Formula  Space group  Case  Method  Remark  Result
SnGa$_{5}$Ba$_{5}$  No. 187  -  HSE06  -  mean atomic volume 31.3 Å^3/atom
MoHf$_{6}$Si  No. 200  -  PET-OMAD-S (machine-learned potential)  without LO-TO splitting  highest Γ-point phonon frequency 215 cm-1
Mn$_{3}$CdSe$_{2}$Te$_{2}$  No. 160  -  PBEsol+DMFT  not the ground state  maximum long-time d-shell magnetic moment in the paramagnetic phase 4.478 μB; max. instantaneous d moment 4.523 μB
FeNaP  No. 129  under 1.5 GPa pressure  PBEsol  -  theoretical band gap E$_{g}$ 0.00 eV